Calculated properties

Holes in arsenopyrite-type FeAsSe was studied in r2SCAN + spin-orbit coupling (remark: The undoped crystal's own electrons and holes change the coefficient by 10 μV/K or more up to 10¹⁹ per cm³ at 600 K and up to 10²⁰ at 900 K, and the second set's often at heavier doping and lower temperature too. Those values, of which some even have their sign reversed, hang on the gap, and on giving electrons and holes the same relaxation time. r2SCAN usually makes a gap too narrow), where its Seebeck coefficient at 600 K (doping 1e+18 per cm³) equals 82 μV/K, its Seebeck coefficient at 600 K (doping 1e+19 per cm³) equals 489 μV/K, its Seebeck coefficient at 600 K (doping 1e+20 per cm³) equals 383 μV/K and its Seebeck coefficient at 600 K (doping 1e+21 per cm³) equals 198 μV/K.
Within r2SCAN + spin-orbit coupling, electron transport in BaGaAlO4 (C2) is found to have a Seebeck coefficient at 600 K (doping 1e+18 per cm³) of -475 μV/K, a Seebeck coefficient at 600 K (doping 1e+19 per cm³) of -280 μV/K and a Seebeck coefficient at 600 K (doping 1e+20 per cm³) of -111 μV/K.
Holes in Cu2CdGeTe2S2 (C2) was studied in r2SCAN + spin-orbit coupling (remark: The undoped crystal's own electrons and holes change the coefficient by 10 μV/K or more up to 10¹⁸ per cm³ at 600 K and up to 10¹⁹ at 900 K, and the second set's often at heavier doping and lower temperature too. Those values, of which some even have their sign reversed, hang on the gap, and on giving electrons and holes the same relaxation time. r2SCAN usually makes a gap too narrow. HSE06 gives these bands a gap of 0.97 eV), where its Seebeck coefficient at 600 K (doping 1e+18 per cm³) equals 203 μV/K, its Seebeck coefficient at 600 K (doping 1e+19 per cm³) equals 393 μV/K, its Seebeck coefficient at 600 K (doping 1e+20 per cm³) equals 230 μV/K and its Seebeck coefficient at 600 K (doping 1e+21 per cm³) equals 118 μV/K.
Within r2SCAN + spin-orbit coupling, holes in Ba2Cu2ThS5 (C2/m) (remark: The undoped crystal's own electrons and holes change the coefficient by 10 μV/K or more up to 10¹⁸ per cm³ at 900 K, and the second set's often at heavier doping and lower temperature too. Those values hang on the gap, and on giving electrons and holes the same relaxation time. r2SCAN usually makes a gap too narrow. HSE06 gives these bands a gap of 1.72 eV) is found to have a Seebeck coefficient at 600 K (doping 1e+18 per cm³) of 692 μV/K, a Seebeck coefficient at 600 K (doping 1e+19 per cm³) of 494 μV/K, a Seebeck coefficient at 600 K (doping 1e+20 per cm³) of 302 μV/K and a Seebeck coefficient at 600 K (doping 1e+21 per cm³) of 133 μV/K.
Holes in BaVO3Cl (Pnma) was studied in r2SCAN + spin-orbit coupling, where its Seebeck coefficient at 600 K (doping 1e+18 per cm³) equals 755 μV/K, its Seebeck coefficient at 600 K (doping 1e+19 per cm³) equals 557 μV/K, its Seebeck coefficient at 600 K (doping 1e+20 per cm³) equals 358 μV/K and its Seebeck coefficient at 600 K (doping 1e+21 per cm³) equals 155 μV/K.
Within HSE06 + spin-orbit coupling, electron transport in zirconyl fluoride (Pca21) is found to have a Seebeck coefficient at 600 K (doping 1e+18 per cm³) of -820 μV/K, a Seebeck coefficient at 600 K (doping 1e+19 per cm³) of -621 μV/K, a Seebeck coefficient at 600 K (doping 1e+20 per cm³) of -423 μV/K and a Seebeck coefficient at 600 K (doping 1e+21 per cm³) of -225 μV/K.
Holes in MgHgSi2As4 (I-4) was studied in HSE06 + spin-orbit coupling, where its Seebeck coefficient at 600 K (doping 1e+18 per cm³) equals 622 μV/K, its Seebeck coefficient at 600 K (doping 1e+19 per cm³) equals 428 μV/K, its Seebeck coefficient at 600 K (doping 1e+20 per cm³) equals 255 μV/K and its Seebeck coefficient at 600 K (doping 1e+21 per cm³) equals 120 μV/K.
Within HSE06 + spin-orbit coupling, holes in Na5ReO6 (C2/m) (remark: The holes are so heavy that they may hop rather than move in bands, which the calculation assumes) is found to have a Seebeck coefficient at 600 K (doping 1e+18 per cm³) of 915 μV/K, a Seebeck coefficient at 600 K (doping 1e+19 per cm³) of 717 μV/K, a Seebeck coefficient at 600 K (doping 1e+20 per cm³) of 518 μV/K and a Seebeck coefficient at 600 K (doping 1e+21 per cm³) of 319 μV/K.